Relaxed structures from a DFT study of these cases:
- an N dangling bond (backed by two Si and one Ga) with added F near the interface of Si3N4 on the polar faces of GaN
- an N dangling bond (backed by two Si and one Ga) near the interface of Si3N4 on the polar faces of GaN

They can include metastable forms and reference structures, such as a clean host or a free molecule. Learned potentials proposed many of the starting structures, and made any amorphous part.

A periodic cell (FGa75H20N146Si50, charge -1, net moment 1 μB), relaxed in r2SCAN:
292
Lattice="11.4786 0 0 -0.4415 11.4701 0 -0.2932 -0.2245 23.9293" pbc="T T T"
H 7.229 10.29 0.023
N 10.16 1.229 0.441
N 0.033 6.626 0.546
N 9.183 4.403 0.686
N 1.685 0.426 0.832
N 6.992 1.959 0.791
N 3.838 2.711 0.841
N 0.762 3.564 0.836
N 6.134 4.976 0.768
N 2.168 8.85 0.825
N 10.537 9.629 0.777
N 4.302 11.086 0.785
N 3.058 5.771 0.858
N 8.302 7.35 0.925
N 5.264 8.073 0.891
N 7.414 10.397 1.009
Ga 8.736 2.494 1.25
Ga 10.133 7.835 1.348
Ga 9.23 10.965 1.312
Ga 0.403 1.673 1.355
Ga 5.693 3.165 1.409
Ga 10.95 4.87 1.42
Ga 4.752 6.255 1.416
Ga 1.785 7.023 1.365
Ga 0.841 10.175 1.38
Ga 6.528 0.268 1.451
Ga 3.371 0.896 1.453
Ga 2.583 4.082 1.466
Ga 7.846 5.556 1.463
Ga 3.916 9.332 1.491
Ga 6.997 8.608 1.56
N 0.353 1.728 3.329
N 8.792 2.494 3.262
N 10.965 4.822 3.336
N 1.691 7.078 3.345
N 10.102 7.836 3.307
N 9.217 10.924 3.289
N 6.531 0.186 3.4
N 3.473 0.935 3.399
N 5.654 3.249 3.365
N 2.569 3.992 3.403
N 7.873 5.54 3.379
N 4.814 6.306 3.382
N 3.907 9.352 3.408
N 0.813 10.109 3.351
N 7 8.601 3.461
Ga 1.681 0.435 3.983
Ga 10.086 1.224 3.985
Ga 7.01 1.985 3.965
Ga 3.9 2.721 4.026
Ga 0.801 3.496 3.995
Ga 9.207 4.255 3.982
Ga 6.101 5.018 4.023
Ga 3.022 5.796 3.985
Ga -0.054 6.592 4.015
Ga 8.349 7.323 4.021
Ga 2.119 8.849 4.022
Ga 10.529 9.635 3.975
Ga 7.454 10.415 4.009
Ga 5.226 8.072 4.061
Ga 4.341 11.144 4.058
N 1.688 0.432 5.946
N 10.081 1.203 5.94
N 7.004 1.97 5.93
N 0.805 3.49 5.942
N 9.208 4.256 5.925
N 3.02 5.79 5.94
N 10.525 9.63 5.931
N 3.901 2.723 5.969
N 6.113 5.015 5.959
N -0.07 6.568 5.953
N 8.339 7.326 5.957
N 5.223 8.08 5.989
N 2.127 8.856 5.965
N 7.449 10.396 5.957
N 4.34 11.14 5.997
Ga 6.555 0.191 6.606
Ga 3.442 0.947 6.622
Ga 0.372 1.702 6.604
Ga 8.76 2.476 6.591
Ga 5.669 3.226 6.598
Ga 2.575 4.006 6.595
Ga 10.974 4.772 6.584
Ga 7.882 5.533 6.574
Ga 4.782 6.282 6.603
Ga 1.707 7.066 6.599
Ga 10.1 7.86 6.607
Ga 7 8.606 6.585
Ga 3.889 9.352 6.622
Ga 0.806 10.129 6.625
Ga 9.212 10.893 6.613
N 8.755 2.478 8.537
N 5.664 3.216 8.543
N 2.577 3.997 8.536
N 10.985 4.769 8.518
N 7.88 5.542 8.507
N 4.792 6.268 8.539
N 1.71 7.061 8.531
N 10.102 7.882 8.547
N 6.991 8.606 8.524
N 6.541 0.174 8.562
N 3.442 0.944 8.57
N 0.375 1.674 8.551
N 3.884 9.332 8.557
N 0.814 10.116 8.589
N 9.207 10.884 8.568
Ga 8.331 7.333 9.132
Ga 10.08 1.205 9.197
Ga 6.99 1.961 9.198
Ga 3.887 2.732 9.223
Ga 0.819 3.467 9.195
Ga 9.216 4.281 9.151
Ga 6.126 4.996 9.167
Ga 3.013 5.776 9.204
Ga -0.061 6.57 9.154
Ga 5.228 8.057 9.152
Ga 2.124 8.822 9.244
Ga 7.437 10.377 9.195
Ga 4.31 11.119 9.186
Ga 1.701 0.416 9.276
Ga 10.542 9.655 9.29
N 8.333 7.359 11.047
N 10.04 1.212 11.136
N 0.807 3.406 11.105
N 9.209 4.318 11.068
N 6.147 4.96 11.115
N 3.038 5.791 11.126
N -0.085 6.618 11.055
N 5.245 8.026 11.085
N 4.274 11.067 11.119
N 1.721 0.386 11.25
N 6.991 1.938 11.16
N 3.897 2.73 11.167
N 2.135 8.787 11.194
N 7.421 10.373 11.161
N 10.549 9.723 11.318
Ga 6.469 0.136 11.723
Ga 8.773 2.554 11.711
Ga 11.019 4.819 11.729
Ga 7.882 5.596 11.717
Ga 4.801 6.224 11.72
Ga 10.091 7.872 11.735
Ga 6.989 8.571 11.711
Ga 3.915 9.251 11.749
Ga 0.351 1.678 11.816
Ga 5.658 3.193 11.779
Ga 3.482 0.948 11.865
Ga 2.572 4.045 11.936
Ga 1.653 6.97 11.876
Ga 9.121 10.975 11.868
Ga 0.936 10.079 12.008
F 1.172 5.072 12.814
H 3.77 1.111 13.443
H 0.222 1.547 13.364
N 6.112 -0.015 13.561
N 8.875 2.952 13.576
N 10.531 5.323 13.62
N 5.041 6.093 13.622
N 9.959 7.85 13.642
N 6.963 8.311 13.612
N 7.997 5.784 13.656
N 3.115 4.16 13.818
N 1.332 7.268 13.791
N 4.05 8.683 13.755
N 9.027 -0.015 13.942
N 5.652 3.103 13.88
N 1.615 9.911 13.963
H 6.646 3.293 14.055
Si 9.049 4.567 14.147
H 4.279 9.627 14.108
Si 8.37 7.434 14.16
Si 5.481 7.613 14.206
H 0.357 2.914 14.289
Si -0.256 6.846 14.296
Si 4.649 4.614 14.385
Si 2.367 8.403 14.504
H 9.334 10.964 14.486
Si 5.613 1.317 14.589
Si 6.966 11.151 14.629
Si 8.829 1.703 14.727
N 0.522 3.541 15.078
Si 2.188 3.938 15.221
N 7.263 1.338 15.315
Si 0.903 10.656 15.251
N 1.514 0.861 15.523
N 10.677 10.676 15.675
N 9.113 4.305 15.814
N 4.656 0.461 15.919
N 10.117 1.876 15.887
N 3.355 2.755 15.899
N 5.679 7.652 15.922
N 8.457 7.855 15.874
N 6.589 10.165 15.949
N -0.393 6.805 16.044
Si 10.614 3.518 16.124
N 4.774 4.818 16.124
N 2.799 8.083 16.192
Si -0.1 0.843 16.281
Si 3.02 1.193 16.3
H 8.987 5.112 16.41
N 1.989 5.28 16.388
Si 7.028 8.58 16.459
Si 9.8 7.591 16.912
Si 4.366 7.943 16.919
N 1.293 10.072 16.902
Si 5.274 10.869 16.93
Si 4.548 3.334 17.004
H 6.424 2.05 17.081
Si 0.526 5.766 17.142
Si 3.479 5.388 17.202
Si -0.365 10.219 17.291
N 11.086 4.224 17.591
Si 2.509 9.197 17.608
N 4.254 9.591 17.562
N 5.702 2.348 17.743
H 6.806 6.054 17.857
N 10.308 8.932 17.942
N -0.155 0.332 18.004
N 2.605 1.341 17.956
N 9.393 6.445 18.106
N 4.071 6.701 18.109
N 6.867 0.116 18.189
N 3.509 4.01 18.224
N 7.089 8.76 18.171
H 2.06 0.601 18.369
H 8.767 2.143 18.602
N 0.613 6.751 18.595
Si 7.926 5.995 18.809
Si 2.675 2.734 18.943
Si 7.379 10.354 18.892
Si 10.069 3.893 19.029
N 9.641 2.213 19.118
Si 5.931 1.267 19.164
N 8.356 4.427 19.338
N 2.107 8.859 19.344
Si 10.36 0.693 19.418
Si 10.573 6.514 19.374
N 8.983 10.674 19.516
Si 10.119 9.302 19.647
Si 6.503 8.122 19.734
Si 4.277 6.275 19.828
Si 1.61 7.272 19.944
N 4.984 -0.062 19.968
N 1.294 3.028 19.965
N 3.801 2.309 20.148
N 10.93 4.975 20.071
N 5.434 4.903 20.18
N 2.568 5.864 20.284
N 7.502 6.861 20.267
N 9.907 7.775 20.323
N 4.896 7.921 20.287
N 6.643 9.752 20.33
N 6.401 2.472 20.383
Si 7.121 4.034 20.44
N 2.145 0.318 20.523
Si 1.124 4.654 20.611
N -0.025 9.892 20.612
Si 1.72 10.065 20.595
Si 3.779 0.745 20.805
Si 4.898 3.37 20.764
Si 4.783 9.736 20.812
N 10.988 0.942 21.136
Si 1.131 1.601 21.055
H -0.386 10.708 21.122
Si 8.703 7.377 21.476
H 0.165 8.233 21.531
N 0.708 7.371 21.572
N 3.14 9.873 21.688
Si 7.265 10.096 21.925
N 8.363 0.289 22.15
N 7.369 4.3 22.18
N 0.774 4.829 22.322
N 8.215 8.751 22.329
N 4.521 3.638 22.424
N 9.551 6.028 22.367
N 5.534 10.145 22.415
H 7.564 0.826 22.51
N 4.081 0.937 22.483
Si 9.805 1.26 22.499
N 1.677 2.302 22.54
N 10.123 3.035 22.524
H 5.505 6.121 22.574
Si -0.159 6.238 22.653
Si 8.973 4.397 22.84
Si 5.792 4.721 22.948
Si 3.43 2.405 23.049
Si 0.383 3.352 23.044
Si 4.053 10.824 22.966
H 1.935 8.622 23.732
H 10.167 9.386 23.685
H 7.954 7.277 23.844
H 5.009 7.902 23.801

A periodic cell (FGa75H20N146Si50, net moment 2 μB), relaxed in r2SCAN:
292
Lattice="11.4786 0 0 -0.4415 11.4701 0 -0.2932 -0.2245 23.9293" pbc="T T T"
H 7.233 10.28 0.024
N 10.159 1.23 0.439
N 0.032 6.628 0.547
N 9.182 4.404 0.687
N 1.684 0.426 0.831
N 6.99 1.959 0.789
N 3.837 2.712 0.842
N 0.761 3.564 0.836
N 6.131 4.977 0.771
N 2.167 8.851 0.825
N 10.536 9.629 0.777
N 4.299 11.089 0.783
N 3.057 5.771 0.859
N 8.301 7.35 0.928
N 5.263 8.073 0.894
N 7.413 10.396 1.01
Ga 8.733 2.494 1.25
Ga 10.131 7.836 1.35
Ga 9.229 10.964 1.311
Ga 6.528 0.268 1.449
Ga 0.402 1.673 1.354
Ga 5.692 3.164 1.411
Ga 10.948 4.87 1.422
Ga 4.749 6.256 1.419
Ga 1.785 7.024 1.366
Ga 0.839 10.176 1.379
Ga 3.368 0.897 1.454
Ga 2.582 4.083 1.468
Ga 7.844 5.556 1.466
Ga 3.915 9.333 1.49
Ga 6.996 8.607 1.564
N 0.352 1.726 3.329
N 8.791 2.492 3.262
N 10.963 4.82 3.338
N 1.691 7.076 3.347
N 10.101 7.834 3.308
N 9.216 10.922 3.29
N 6.531 0.184 3.4
N 3.472 0.934 3.4
N 5.653 3.247 3.368
N 2.568 3.99 3.406
N 7.871 5.538 3.382
N 4.812 6.303 3.385
N 3.907 9.35 3.408
N 0.811 10.106 3.351
N 6.999 8.598 3.465
Ga 1.679 0.432 3.979
Ga 10.085 1.221 3.981
Ga 7.009 1.982 3.963
Ga 3.899 2.719 4.025
Ga 0.799 3.494 3.992
Ga 9.205 4.252 3.979
Ga 6.1 5.015 4.023
Ga 3.021 5.794 3.984
Ga -0.054 6.59 4.013
Ga 8.349 7.321 4.022
Ga 2.119 8.847 4.02
Ga 10.528 9.632 3.974
Ga 7.453 10.413 4.008
Ga 5.225 8.07 4.06
Ga 4.341 11.142 4.055
N 1.687 0.426 5.945
N 10.079 1.198 5.94
N 7.003 1.965 5.932
N 0.803 3.485 5.943
N 9.206 4.252 5.925
N 3.019 5.785 5.943
N 10.524 9.624 5.933
N 3.901 2.718 5.972
N 6.112 5.01 5.962
N -0.07 6.564 5.954
N 8.339 7.321 5.962
N 5.223 8.075 5.992
N 2.127 8.85 5.966
N 7.448 10.391 5.958
N 4.339 11.135 5.997
Ga 6.555 0.186 6.6
Ga 3.441 0.941 6.614
Ga 0.37 1.695 6.594
Ga 8.76 2.471 6.587
Ga 5.669 3.221 6.593
Ga 2.574 4.001 6.587
Ga 10.97 4.77 6.576
Ga 7.882 5.528 6.571
Ga 4.781 6.278 6.598
Ga 1.706 7.061 6.596
Ga 10.101 7.853 6.606
Ga 6.999 8.601 6.581
Ga 3.888 9.347 6.616
Ga 0.805 10.123 6.619
Ga 9.211 10.887 6.608
N 0.372 1.665 8.547
N 8.756 2.472 8.539
N 5.663 3.21 8.546
N 2.574 3.988 8.538
N 10.98 4.766 8.513
N 7.879 5.534 8.51
N 4.79 6.261 8.542
N 1.71 7.053 8.535
N 6.991 8.597 8.525
N 6.542 0.168 8.562
N 3.44 0.935 8.569
N 10.106 7.87 8.555
N 3.884 9.325 8.556
N 0.814 10.109 8.588
N 9.207 10.875 8.568
Ga 9.215 4.274 9.148
Ga 8.332 7.325 9.127
Ga 5.228 8.052 9.144
Ga 10.078 1.195 9.19
Ga 6.992 1.953 9.189
Ga 3.888 2.72 9.203
Ga 0.806 3.459 9.165
Ga 6.126 4.99 9.16
Ga 3.013 5.77 9.19
Ga -0.058 6.558 9.156
Ga 2.124 8.817 9.235
Ga 7.437 10.368 9.188
Ga 4.311 11.111 9.176
Ga 1.697 0.408 9.266
Ga 10.542 9.645 9.282
N 8.337 7.348 11.046
N 10.04 1.202 11.135
N 0.791 3.404 11.082
N 9.216 4.312 11.07
N 6.146 4.956 11.119
N 3.035 5.77 11.131
N -0.067 6.592 11.07
N 5.241 8.014 11.085
N 4.275 11.059 11.115
N 1.714 0.38 11.247
N 6.988 1.934 11.16
N 3.892 2.716 11.166
N 2.135 8.779 11.191
N 7.421 10.363 11.158
N 10.55 9.707 11.318
Ga 6.472 0.128 11.712
Ga 8.774 2.547 11.706
Ga 11.027 4.804 11.735
Ga 7.887 5.588 11.712
Ga 4.802 6.216 11.708
Ga 10.094 7.856 11.729
Ga 6.99 8.56 11.703
Ga 3.915 9.246 11.74
Ga 0.344 1.669 11.808
Ga 5.66 3.19 11.76
Ga 2.546 4.001 11.825
Ga 3.477 0.924 11.858
Ga 1.663 6.974 11.869
Ga 9.123 10.962 11.858
Ga 0.929 10.07 12
F 1.272 4.967 12.896
H 3.754 1.103 13.432
H 0.229 1.596 13.361
N 6.124 -0.013 13.554
N 8.879 2.948 13.573
N 10.562 5.303 13.619
N 4.981 6.098 13.632
N 9.957 7.813 13.636
N 6.955 8.29 13.604
N 7.984 5.767 13.656
N 1.346 7.237 13.789
N 4.043 8.687 13.753
N 9.037 -0.02 13.94
N 5.657 3.112 13.898
N 3.144 4.102 13.895
H 6.66 3.297 14.038
N 1.598 9.893 13.96
Si 9.053 4.564 14.139
H 4.269 9.632 14.103
Si 8.361 7.415 14.16
Si 5.466 7.625 14.207
H 0.349 2.938 14.3
Si -0.248 6.836 14.3
Si 4.723 4.629 14.44
Si 2.362 8.397 14.505
H 9.345 10.961 14.484
Si 5.649 1.313 14.585
Si 6.978 11.145 14.623
Si 8.841 1.697 14.72
N 0.493 3.559 15.099
Si 0.899 10.656 15.245
N 7.277 1.335 15.314
Si 2.124 3.974 15.299
N 1.515 0.867 15.499
N 10.676 10.685 15.675
N 9.101 4.315 15.81
N 4.658 0.498 15.899
N 10.114 1.88 15.891
N 3.333 2.804 15.866
N 5.672 7.655 15.919
N 8.452 7.856 15.869
N 6.583 10.166 15.942
N -0.396 6.81 16.044
Si 10.585 3.524 16.149
N 4.806 4.834 16.158
N 2.793 8.083 16.194
Si -0.1 0.848 16.282
Si 3.021 1.207 16.26
H 8.96 5.124 16.402
N 1.988 5.312 16.409
Si 7.024 8.582 16.459
Si 9.795 7.6 16.913
Si 4.364 7.96 16.92
N 1.294 10.085 16.896
Si 5.277 10.885 16.926
Si 4.562 3.353 17.019
H 6.434 2.065 17.084
Si 3.487 5.412 17.224
Si 0.507 5.785 17.161
Si -0.365 10.228 17.293
N 4.245 9.612 17.543
N 11.08 4.237 17.6
Si 2.503 9.207 17.609
N 5.699 2.351 17.738
N 2.608 1.38 17.915
H 6.809 6.061 17.855
N 10.306 8.94 17.939
N -0.145 0.344 18.002
N 9.392 6.454 18.108
N 4.076 6.722 18.119
N 6.862 0.127 18.182
N 3.498 4.011 18.206
N 7.082 8.768 18.169
H 2.043 0.637 18.302
H 8.752 2.156 18.631
N 0.607 6.766 18.602
Si 7.924 6.004 18.812
Si 2.672 2.74 18.948
Si 7.376 10.364 18.889
Si 10.065 3.903 19.044
N 9.645 2.223 19.114
Si 5.925 1.272 19.171
N 8.356 4.436 19.342
N 2.106 8.868 19.339
Si 10.361 0.703 19.419
Si 10.568 6.526 19.386
N 8.982 10.686 19.505
Si 10.115 9.312 19.647
Si 6.504 8.134 19.738
Si 4.281 6.291 19.845
N 4.982 -0.057 19.962
N 1.296 3.038 19.964
Si 1.608 7.284 19.951
N 3.814 2.31 20.129
N 10.931 4.986 20.076
N 5.428 4.909 20.173
N 2.568 5.873 20.278
N 7.499 6.869 20.267
N 9.901 7.789 20.326
N 4.896 7.935 20.292
N 6.644 9.764 20.327
N 6.403 2.48 20.378
Si 7.121 4.043 20.445
N 2.144 0.333 20.499
Si 1.124 4.664 20.618
N -0.026 9.903 20.605
Si 1.718 10.078 20.587
Si 3.777 0.748 20.802
Si 4.899 3.375 20.765
Si 4.782 9.746 20.815
N 10.988 0.949 21.133
Si 1.129 1.607 21.054
H -0.388 10.716 21.12
Si 8.698 7.387 21.483
H 0.165 8.242 21.532
N 0.706 7.377 21.57
N 3.136 9.888 21.68
Si 7.261 10.108 21.927
N 8.36 0.299 22.145
N 7.365 4.308 22.181
N 0.774 4.836 22.325
N 8.209 8.762 22.33
N 4.517 3.642 22.421
N 9.549 6.035 22.367
N 5.529 10.156 22.411
H 7.562 0.836 22.509
N 4.077 0.945 22.478
Si 9.802 1.266 22.503
N 1.676 2.308 22.536
N 10.122 3.041 22.521
H 5.498 6.122 22.574
Si -0.161 6.244 22.658
Si 8.971 4.402 22.843
Si 0.381 3.357 23.046
Si 5.788 4.725 22.954
Si 4.048 10.833 22.967
Si 3.427 2.41 23.052
H 1.933 8.622 23.733
H 10.166 9.386 23.685
H 7.951 7.274 23.847
H 5.01 7.9 23.804

A periodic cell (FGa75H20N146Si50, charge +2), relaxed in r2SCAN:
292
Lattice="11.4786 0 0 -0.4415 11.4701 0 -0.2932 -0.2245 23.9293" pbc="T T T"
H 7.275 10.259 0.019
N 10.162 1.231 0.444
N 0.031 6.628 0.559
N 9.183 4.403 0.694
N 1.69 0.429 0.83
N 6.997 1.961 0.788
N 3.841 2.713 0.84
N 0.761 3.564 0.847
N 6.13 4.977 0.77
N 2.174 8.851 0.822
N 10.543 9.629 0.776
N 4.303 11.092 0.778
N 3.06 5.773 0.866
N 8.306 7.349 0.937
N 5.271 8.076 0.887
N 7.424 10.396 1.008
Ga 8.739 2.495 1.252
Ga 9.238 10.963 1.31
Ga 6.537 0.265 1.434
Ga 3.375 0.897 1.449
Ga 0.409 1.673 1.355
Ga 5.697 3.164 1.403
Ga 10.95 4.871 1.428
Ga 4.755 6.262 1.41
Ga 1.79 7.028 1.363
Ga 10.136 7.839 1.353
Ga 0.848 10.177 1.37
Ga 2.586 4.083 1.466
Ga 7.845 5.555 1.467
Ga 3.923 9.334 1.482
Ga 7.001 8.609 1.561
N 0.368 1.73 3.334
N 8.805 2.495 3.267
N 10.975 4.823 3.348
N 1.701 7.082 3.349
N 10.115 7.838 3.314
N 0.825 10.111 3.346
N 9.23 10.924 3.289
N 6.546 0.184 3.391
N 3.487 0.934 3.395
N 5.667 3.249 3.361
N 2.581 3.992 3.409
N 7.885 5.538 3.386
N 4.829 6.31 3.378
N 3.921 9.354 3.403
N 7.011 8.603 3.464
Ga 7.021 1.981 3.944
Ga 1.697 0.433 3.966
Ga 10.1 1.221 3.97
Ga 3.917 2.718 4.008
Ga 0.813 3.498 3.988
Ga 9.219 4.255 3.978
Ga 6.109 5.018 4.009
Ga 3.039 5.801 3.961
Ga -0.041 6.594 4.009
Ga 8.36 7.327 4.007
Ga 5.239 8.075 4.05
Ga 2.134 8.856 4.005
Ga 10.544 9.639 3.963
Ga 7.468 10.417 3.997
Ga 4.358 11.145 4.043
N 1.712 0.43 5.941
N 10.105 1.197 5.936
N 7.022 1.966 5.92
N 9.229 4.256 5.941
N 3.046 5.798 5.926
N 10.548 9.635 5.929
N 3.929 2.718 5.959
N 0.827 3.493 5.957
N 6.128 5.015 5.954
N -0.049 6.568 5.967
N 8.357 7.331 5.951
N 5.244 8.082 5.989
N 2.149 8.865 5.959
N 7.472 10.397 5.956
N 4.362 11.141 5.993
Ga 2.619 4.012 6.542
Ga 7.892 5.544 6.537
Ga 6.576 0.189 6.584
Ga 3.464 0.946 6.599
Ga 0.395 1.69 6.569
Ga 8.777 2.459 6.554
Ga 5.696 3.224 6.573
Ga 10.995 4.774 6.569
Ga 4.804 6.287 6.584
Ga 1.742 7.075 6.56
Ga 10.114 7.87 6.574
Ga 7.02 8.61 6.566
Ga 3.913 9.355 6.6
Ga 0.829 10.131 6.607
Ga 9.233 10.89 6.598
N 0.408 1.661 8.54
N 8.777 2.446 8.517
N 5.703 3.214 8.535
N 2.649 4.008 8.496
N 7.889 5.555 8.484
N 4.815 6.274 8.539
N 1.76 7.079 8.508
N 10.122 7.896 8.532
N 7.023 8.603 8.52
N 3.917 9.336 8.549
N 6.569 0.168 8.557
N 3.465 0.945 8.567
N 11.011 4.769 8.572
N 0.84 10.118 8.596
N 9.237 10.883 8.573
Ga 9.169 4.251 9.037
Ga 0.924 3.431 9.066
Ga 6.142 4.998 9.139
Ga -0.01 6.638 9.06
Ga 8.359 7.336 9.11
Ga 5.261 8.065 9.13
Ga 10.116 1.197 9.175
Ga 7.012 1.945 9.176
Ga 3.936 2.726 9.184
Ga 3.043 5.786 9.168
Ga 2.166 8.841 9.218
Ga 7.464 10.371 9.176
Ga 4.34 11.12 9.156
Ga 1.734 0.41 9.266
Ga 10.568 9.656 9.276
N 0.923 3.45 11.02
N 9.201 4.282 10.999
N -0.016 6.606 11.01
N 8.393 7.343 11.041
N 10.107 1.213 11.14
Ga 11.014 4.768 11.07
N 6.178 4.964 11.103
N 3.034 5.789 11.125
N 5.281 8.027 11.076
N 4.297 11.071 11.099
N 7.023 1.932 11.162
N 3.932 2.735 11.154
N 2.168 8.804 11.191
N 7.459 10.362 11.157
N 1.741 0.407 11.28
N 10.582 9.689 11.344
Ga 6.499 0.119 11.701
Ga 8.802 2.52 11.679
Ga 7.916 5.588 11.676
Ga 4.83 6.234 11.689
Ga 10.144 7.83 11.733
Ga 7.036 8.552 11.701
Ga 3.962 9.26 11.738
Ga 3.526 0.945 11.835
Ga 0.401 1.729 11.798
Ga 5.697 3.2 11.761
Ga 2.627 4.03 11.839
Ga 1.703 7.021 11.819
Ga 9.16 10.96 11.839
Ga 0.956 10.083 12.012
F 0.188 4.717 12.95
H 3.867 1.134 13.44
H 0.295 1.845 13.361
N 6.091 -0.068 13.528
N 8.976 2.904 13.561
N 8.172 5.729 13.603
N 5.035 6.078 13.593
N 10.088 7.617 13.645
N 7.037 8.217 13.597
N 4.098 8.679 13.747
N 2.899 4.298 13.751
N 1.46 7.134 13.777
N 5.536 3.117 13.863
N 9.03 -0.04 13.952
N 1.574 9.832 13.981
H 6.494 3.361 14.132
H 4.335 9.622 14.099
Si 9.004 4.454 14.193
Si 8.45 7.372 14.18
Si 5.52 7.584 14.2
H 0.069 3.018 14.315
Si 4.523 4.637 14.332
N 11.039 4.929 14.27
Si 5.534 1.28 14.515
Si -0.082 6.91 14.456
Si 2.435 8.376 14.498
H 9.319 10.924 14.504
Si 6.94 11.146 14.607
Si 8.82 1.643 14.702
N 0.203 3.834 14.965
N 7.228 1.352 15.228
Si 2.131 4.008 15.225
Si 0.878 10.629 15.259
N 1.448 0.865 15.483
N 10.656 10.643 15.712
N 3.221 2.779 15.839
N 4.606 0.477 15.879
N 10.097 1.865 15.906
N 8.965 4.296 15.869
N 5.699 7.631 15.914
N 8.487 7.86 15.87
N 6.568 10.165 15.922
N 4.644 4.828 16.063
N -0.375 6.852 16.136
N 2.802 8.052 16.184
Si -0.133 0.804 16.317
Si 2.962 1.198 16.266
Si 10.373 3.481 16.338
H 8.741 5.112 16.429
N 1.898 5.281 16.4
Si 7.034 8.587 16.449
Si 4.379 7.934 16.912
N 1.307 10.082 16.904
Si 5.254 10.882 16.914
H 6.368 2.09 17.043
Si 4.457 3.344 16.967
Si 9.785 7.625 16.979
Si 3.419 5.416 17.207
Si 0.485 5.773 17.238
Si -0.346 10.215 17.34
N 4.249 9.587 17.528
Si 2.514 9.188 17.619
N 5.625 2.366 17.689
N 11.046 4.213 17.659
N 2.569 1.368 17.918
H 6.828 6.043 17.86
N -0.157 0.341 18.023
N 10.315 8.942 17.992
N 9.399 6.447 18.139
N 4.054 6.704 18.105
N 6.83 0.14 18.157
N 3.441 4.021 18.19
N 7.094 8.776 18.157
H 2.141 0.588 18.393
N 0.607 6.75 18.65
Si 7.924 6.005 18.845
Si 2.645 2.74 18.944
Si 7.355 10.383 18.88
Si 5.869 1.289 19.138
H 8.621 2.179 19.081
N 9.635 2.22 19.116
Si 10.044 3.896 19.144
N 2.095 8.866 19.343
Si 10.352 0.695 19.447
N 8.356 4.441 19.385
Si 10.564 6.533 19.439
N 8.961 10.695 19.517
Si 6.498 8.145 19.734
Si 10.095 9.323 19.695
Si 4.277 6.288 19.841
N 4.954 -0.062 19.936
N 1.284 3.042 19.977
Si 1.614 7.286 19.992
N 3.817 2.301 20.094
N 10.932 4.994 20.119
N 5.422 4.909 20.162
N 6.395 2.484 20.344
N 2.574 5.874 20.301
N 7.485 6.879 20.277
N 4.887 7.937 20.269
N 6.629 9.776 20.315
N 9.885 7.795 20.359
N 2.131 0.336 20.5
Si 7.095 4.053 20.463
Si 1.136 4.666 20.65
N -0.035 9.906 20.629
Si 1.709 10.081 20.598
Si 3.765 0.747 20.797
Si 4.883 3.375 20.752
Si 4.767 9.751 20.805
Si 1.119 1.605 21.07
N 10.98 0.938 21.151
H -0.387 10.718 21.155
Si 8.678 7.392 21.509
N 0.7 7.38 21.588
H 0.165 8.248 21.556
N 3.125 9.888 21.678
Si 7.243 10.124 21.921
N 8.348 0.312 22.147
N 7.353 4.304 22.189
N 0.775 4.84 22.349
N 8.186 8.776 22.333
N 4.507 3.641 22.407
N 9.536 6.038 22.382
N 5.516 10.163 22.397
H 7.554 0.846 22.525
N 4.071 0.948 22.468
Si 9.794 1.266 22.521
N 1.671 2.31 22.543
N 10.117 3.043 22.522
H 5.482 6.121 22.572
Si -0.169 6.244 22.678
Si 8.962 4.401 22.853
Si 5.776 4.725 22.956
Si 4.042 10.836 22.963
Si 3.424 2.41 23.053
Si 0.376 3.357 23.058
H 1.941 8.619 23.73
H 10.174 9.387 23.685
H 5.02 7.904 23.797
H 7.953 7.268 23.856
